First-principles data

* indium gallium oxide (amorphous, 1 In per 1 Ga), O atom (bonded to 2 In and 1 Ga at 1.84 to 2.13 Å), defect-free, melt-quenched sample 1: HSE06 on r2SCAN geometries (remark: such values missed their lab check; a learned potential made the glass) ¹⁷O quadrupole coupling C_Q (eQV_zz/h) 5.86 MHz
* indium zinc oxide (amorphous, 2 In per 1 Zn), O atom (bonded to 2 In and 2 Zn; 3.98 Å from the defect) at an O vacancy holding two H (charge +2; as one H on metal and a hydroxyl; the missing O was bonded to 2 In and 2 Zn; nearest metals In at 2.0 Å, Zn at 2.1 Å, In at 2.7 Å, Zn at 3.3 Å and Zn at 3.4 Å): r2SCAN meta-GGA (remark: such values missed their lab check; a learned potential made the glass) ¹⁷O quadrupole coupling C_Q (eQV_zz/h) 1.91 MHz, electric field gradient asymmetry parameter 0.79
* InGaZnO₄ (amorphous, low density, 5.24 g/cm³), O atom (bonded to 4 In at 2.14 to 2.22 Å), defect-free, melt-quenched sample 6: r2SCAN meta-GGA (remark: such values missed their lab check; a learned potential made the glass; the sign means little, as η is near 1) ¹⁷O quadrupole coupling C_Q (eQV_zz/h) 1.81 MHz, electric field gradient asymmetry parameter 0.90
* amorphous phase of In-Ga-Zn-O with 5:1:6 cation stoichiometry, O atom (bonded to 3 Zn; 2.81 Å from the defect) at an O vacancy holding one H (charge -1; as H on metal; the missing O was bonded to 2 In and 2 Zn; nearest metals Zn at 2.0 Å, Zn at 2.1 Å, In at 2.1 Å, In at 2.3 Å and In at 3.7 Å): r2SCAN meta-GGA (remark: such values missed their lab check; a learned potential made the glass; metals trap two of the electrons, and in HSE06 such forms are almost never as stable as charge +1; includes a lasting rearrangement of the glass; the sign means little, as η is near 1) ¹⁷O quadrupole coupling C_Q (eQV_zz/h) 2.94 MHz, electric field gradient asymmetry parameter 0.93
* amorphous phase of In-Ga-Zn-O with 2:2:1 cation stoichiometry, O atom (bonded to 3 In and 1 Ga; 3.73 Å from the defect) at interstitial H (charge -1; as H on metal; nearest metals In at 1.9 Å, In at 2.0 Å, Ga at 2.8 Å, Ga at 3.0 Å and In at 3.3 Å): HSE06 on r2SCAN geometries (remark: such values missed their lab check; a learned potential made the glass; usually not the lowest form at this charge) ¹⁷O quadrupole coupling C_Q (eQV_zz/h) 3.96 MHz
* amorphous In-Zn oxide (In:Zn = 1:2), O atom (bonded to 1 In and 3 Zn; 3.01 Å from the defect) at an O vacancy (charge 0; the missing O was bonded to 4 In; nearest metals In at 1.7 Å, In at 1.8 Å, In at 2.5 Å, Zn at 2.9 Å and In at 2.9 Å): LAK on r2SCAN geometries (remark: such values missed their lab check; a learned potential made the glass; includes a lasting rearrangement of the glass) ¹⁷O quadrupole coupling C_Q (eQV_zz/h) -2.68 MHz
* amorphous In-Ga-Zn oxide (In:Ga:Zn = 1:2:1), O atom (bonded to 1 In, 1 Ga and 1 Zn at 1.85 to 2.13 Å), defect-free, quenched sample 2: HSE06 on r2SCAN geometries (remark: such values missed their lab check; a learned potential made the glass) ¹⁷O quadrupole coupling C_Q (eQV_zz/h) 4.47 MHz
* indium zinc oxide (amorphous, 5 In per 1 Zn), O atom (bonded to 3 In and 1 Zn at 2.13 to 2.19 Å), defect-free, melt-quenched sample 2: HSE06 on r2SCAN geometries (remark: such values missed their lab check; a learned potential made the glass) ¹⁷O quadrupole coupling C_Q (eQV_zz/h) 3.30 MHz
* amorphous phase of In-Ga-Zn-O with 1:1:2 cation stoichiometry, O atom (bonded to 4 Zn at 1.97 to 2.03 Å), defect-free, melt-quenched sample 3: r2SCAN meta-GGA (remark: such values missed their lab check; a learned potential made the glass; the sign means little, as η is near 1) ¹⁷O quadrupole coupling C_Q (eQV_zz/h) -2.43 MHz, electric field gradient asymmetry parameter 0.94
* amorphous Ga-Zn oxide (Ga:Zn = 1:1), O atom (bonded to 3 Ga; 3.12 Å from the defect) at an O vacancy (charge 0; the missing O was bonded to 2 Ga and 1 Zn; nearest metals Zn at 1.6 Å, Ga at 1.6 Å, Ga at 2.7 Å, Zn at 3.7 Å and Ga at 3.7 Å): HSE06 on r2SCAN geometries (remark: such values missed their lab check; a learned potential made the glass; the sign means little, as η is near 1) ¹⁷O quadrupole coupling C_Q (eQV_zz/h) -6.57 MHz
* amorphous Ga₂O₃, O atom (bonded to 3 Ga; to 4 Ga without the defect; 3.00 Å from the defect) at an O vacancy (charge 0; the missing O was bonded to 3 Ga; nearest metals Ga at 1.6 Å, Ga at 1.6 Å, Ga at 3.0 Å, Ga at 3.1 Å and Ga at 3.8 Å): LAK on r2SCAN geometries (remark: such values missed their lab check; a learned potential made the glass) ¹⁷O quadrupole coupling C_Q (eQV_zz/h) 4.96 MHz
* amorphous phase of In-Ga-Zn-O with 2:1:2 cation stoichiometry, O atom (bonded to 1 In, 1 Ga and 1 Zn at 1.83 to 2.08 Å), defect-free, melt-quenched sample 1: HSE06 on r2SCAN geometries (remark: such values missed their lab check; a learned potential made the glass) ¹⁷O quadrupole coupling C_Q (eQV_zz/h) 5.67 MHz
* amorphous In-Ga-Zn oxide (In:Ga:Zn = 2:1:1), O atom (bonded to 2 In and 2 Zn; 3.34 Å from the defect) at an O vacancy (charge 0; the missing O was bonded to 2 In and 2 Zn; nearest metals Zn at 1.6 Å, In at 1.9 Å, In at 2.2 Å, Zn at 2.4 Å and In at 3.5 Å): HSE06 on r2SCAN geometries (remark: such values missed their lab check; a learned potential made the glass) ¹⁷O quadrupole coupling C_Q (eQV_zz/h) 1.48 MHz
* amorphous In-Zn oxide (In:Zn = 1:5), O atom (bonded to 4 Zn; 3.78 Å from the defect) at an O vacancy holding two H (charge +2; as one H on metal and a hydroxyl; the missing O was bonded to 3 In; nearest metals In at 2.1 Å, In at 2.2 Å, In at 2.9 Å, Zn at 3.5 Å and In at 3.6 Å): r2SCAN meta-GGA (remark: such values missed their lab check; a learned potential made the glass) ¹⁷O quadrupole coupling C_Q (eQV_zz/h) 1.72 MHz, electric field gradient asymmetry parameter 0.64
* amorphous phase of In-Ga-Zn-O with 10:1:1 cation stoichiometry, O atom (bonded to 4 In at 2.15 to 2.23 Å), defect-free, melt-quenched sample 1: r2SCAN with semicore states (remark: such values missed their lab check; a learned potential made the glass; the sign means little, as η is near 1) ¹⁷O quadrupole coupling C_Q (eQV_zz/h) -1.79 MHz
* gallium zinc oxide (amorphous, 5 Ga per 1 Zn), O atom (bonded to 3 Ga; 3.12 Å from the defect) at an O vacancy holding two H (charge 0; as two H on metals; the missing O was bonded to 3 Ga; nearest metals Ga at 1.6 Å, Ga at 2.0 Å, Ga at 2.1 Å, Ga at 3.5 Å and Ga at 3.5 Å): r2SCAN meta-GGA (remark: such values missed their lab check; a learned potential made the glass) ¹⁷O quadrupole coupling C_Q (eQV_zz/h) 5.29 MHz, electric field gradient asymmetry parameter 0.58